DFT results

1. W2NiPt (space group No. 47): MACE-MPA-0 (machine-learned potential) (remark: without LO-TO splitting) highest zone-center phonon 178 cm-1
2. Li2RaSiS4 (space group No. 121): GGA-PBEsol (remark: without LO-TO splitting) highest zone-center phonon 502 cm-1
3. Mg2SnSiN4 (space group I-42m): GGA-PBEsol (remark: without LO-TO splitting) highest zone-center phonon 772 cm-1
4. K2CaCdSb2 (space group No. 115): AM05 (remark: without LO-TO splitting) highest zone-center phonon 204 cm-1
5. SrMgSb (space group I4/mmm): SevenNet-0+D3(BJ) (machine-learned potential) (remark: without LO-TO splitting) highest zone-center phonon 173 cm-1
6. MgPd2Sn (space group No. 225): r²SCAN (remark: without LO-TO splitting) highest zone-center phonon 242 cm-1
7. CsK2InCl6 (space group No. 146), +2% biaxial strain in the (0001) plane, other dimensions held: r²SCAN (remark: without LO-TO splitting) highest zone-center phonon 260 cm-1
8. In4AlPBi4 (space group No. 119): GGA-PBEsol (remark: without LO-TO splitting) highest zone-center phonon 284 cm-1